{"compound": "polar orthorhombic hafnia", "space_group": "Pca2_1, No. 29", "system": "Mg-on-Hf substitution complexed with a F-on-O substitution, charge 0, spin 1/2, on the O site with 3 Hf at a mean 2.10 Å, about C1 symmetry, nucleus: Mg with 6 O at 2.08 to 2.30 Å and 1 F at 2.33 Å, part of the defect, 2.1 Å from the atom with the most spin", "method": "DD-PBE0 on HSE06 geometries", "remark": "this charge is never the stable one; the electron may be partly the host's own", "magnesium-25 quadrupole coupling constant eQV_zz/h [MHz]": 8.80, "Voronoi spin population of the atom [electrons]": -0.005}
{"compound": "θ-aluminum oxide", "space_group": "C2/m, No. 12", "system": "Mg-on-Al substitution complexed with a Ga-on-Al substitution, charge +1, spin 1, on the Al site with 4 O at a mean 1.77 Å and the Al site with 6 O at a mean 1.93 Å, about C1 symmetry, nucleus: Mg with 6 O at 1.94 to 2.12 Å, part of the defect, 2.12 Å from the atom with the most spin", "method": "PBEsol on HSE06 geometries", "magnesium-25 quadrupole coupling constant eQV_zz/h [MHz]": -6.96, "Voronoi spin population of the atom [electrons]": -0.005}
{"compound": "MgO (magnesium oxide)", "system": "N-on-O substitution complexed with a Ga-on-Mg substitution, charge -1, spin 1/2, about C4v symmetry, nucleus: Mg with 1 N at 2.08 Å and 5 O at 2.12 to 2.13 Å, 3.98 Å from the atom with the most spin", "method": "PBEsol on HSE06 geometries", "remark": "this charge is never the stable one", "magnesium-25 quadrupole coupling constant eQV_zz/h [MHz]": -4.80, "Voronoi spin population of the atom [electrons]": 0.012}